Q: What does r2SCAN molecular dynamics give for the recoil ejection of SO2 from the surface of single-layer MoS2 loaded with 11.5 nm⁻² of added O (E_recoil = 2.747 eV applied to SO2 as a whole along the outward surface normal, 2 S-O surface bonds, S 3.55 Å below the topmost atom, 1.40 nm² cell, 0 K, single trajectory, desorbing fragment = kicked atoms and any ligands dragged along, minus those lost) (remark: may be off, as the trajectory didn't conserve energy well)?
A: The perpendicular kinetic energy of the ejecting fragment, t = 20.04 fs is 1.57 eV, the perpendicular kinetic energy of the ejecting fragment, t = 50.04 fs is 0.51 eV, the perpendicular kinetic energy of the ejecting fragment, t = 98.04 fs is 0.23 eV, the perpendicular kinetic energy of the ejecting fragment, t = 161.04 fs is 0.22 eV, the perpendicular kinetic energy of the ejecting fragment, t = 227.04 fs is 0.20 eV and the perpendicular kinetic energy of the ejecting fragment, t = 302.03 fs is 0.15 eV.

Q: What does r2SCAN molecular dynamics give for the recoil ejection of Ge from the surface of bare (110) surface of rutile GeO2 (kick along the outward normal to the Ge atom, which has 6 Ge-O bonds to the surface and lies 1.09 Å below the highest atom, 1.07 nm² cell at 0 K, one trajectory after a recoil of 9.053 eV, the departing fragment being the kicked atoms with any ligands that hung on them, less any that have broken away) (remark: may be off, as the trajectory didn't conserve energy well)?
A: The perpendicular kinetic energy of the ejecting fragment, t = 195.11 fs is 0.49 eV.